{"compound": "PtTe₂ (0001) grown on WS₂ (0001)", "method": "r2SCAN+rVV10", "shortest interatomic distance across the interface [Å]": 3.49, "interface dipole (ID) [eV]": -0.0366}
{"compound": "Ag (111) grown on BaCO₃ (100)", "method": "r2SCAN+rVV10", "shortest interatomic distance across the interface [Å]": 2.50, "interface dipole (ID) [eV]": 0.911}
{"compound": "Hf (0001) grown on Cu₂CdGeSe₄ (001)", "method": "r2SCAN+rVV10", "shortest interatomic distance across the interface [Å]": 2.56, "interface dipole (ID) [eV]": 0.0308}
{"compound": "Ta (110) grown on cubic LaAlO₃ (110)", "method": "r2SCAN+rVV10", "shortest interatomic distance across the interface [Å]": 2.15, "interface dipole (ID) [eV]": 1.99}
{"compound": "Pm-3m PrHg(110) on F-43m BeTe(110)", "method": "r2SCAN+rVV10", "shortest interatomic distance across the interface [Å]": 2.93, "interface dipole (ID) [eV]": -0.810}
{"compound": "Mo₂GaC (0001) grown on SnO₂ (100)", "method": "r2SCAN+rVV10", "shortest interatomic distance across the interface [Å]": 1.94, "interface dipole (ID) [eV]": -1.27}
{"compound": "Pm-3m NdCd(100) on P63mc ZnO(11-20)", "method": "r2SCAN+rVV10", "shortest interatomic distance across the interface [Å]": 2.21, "interface dipole (ID) [eV]": -1.77}
{"compound": "ScGe (111) grown on Y₂GeO₅ (201̄)", "method": "r2SCAN+rVV10", "shortest interatomic distance across the interface [Å]": 1.94, "interface dipole (ID) [eV]": 1.19}
{"compound": "ScRh₃ (100) grown on SnSe (010) (Cmcm)", "method": "r2SCAN+rVV10", "shortest interatomic distance across the interface [Å]": 2.40, "interface dipole (ID) [eV]": 1.15}
{"compound": "P6/mmm LaZn5(10-10) on R-3 CaSnO3(10-14), fit 2", "method": "r2SCAN+rVV10", "shortest interatomic distance across the interface [Å]": 2.25, "interface dipole (ID) [eV]": -0.0180}
{"compound": "VB (010) grown on KAuO₂ (010)", "method": "r2SCAN+rVV10", "shortest interatomic distance across the interface [Å]": 1.70, "interface dipole (ID) [eV]": 2.59}
{"compound": "BaAg₂ (011) grown on LiPd (101̄0)", "method": "r2SCAN+rVV10", "shortest interatomic distance across the interface [Å]": 2.57, "contact potential difference V_CPD [eV]": -2.20}
{"compound": "Zr (0001) grown on BaMg₂Bi₂ (0001)", "method": "r2SCAN+rVV10", "shortest interatomic distance across the interface [Å]": 2.88, "interface dipole (ID) [eV]": 1.20}
{"compound": "SrPd₂ (100) grown on YCuO₂ (101̄0)", "method": "r2SCAN+rVV10", "shortest interatomic distance across the interface [Å]": 2.17, "interface dipole (ID) [eV]": 0.0821}
{"compound": "RuB₂ (001) grown on rhombohedral MoS₂ (0001)", "method": "r2SCAN+rVV10", "shortest interatomic distance across the interface [Å]": 2.34, "interface dipole (ID) [eV]": -1.06}
{"compound": "Sr (101̄1) grown on TiPtGe (100)", "method": "r2SCAN+rVV10", "shortest interatomic distance across the interface [Å]": 3.17, "interface dipole (ID) [eV]": -1.82}